DFT results

## Rb2MgC2O6 (R-3m)
AM05 results
remark: doubtful: it includes the strain energy of another functional's geometry
enthalpy of formation: -1.86 eV per atom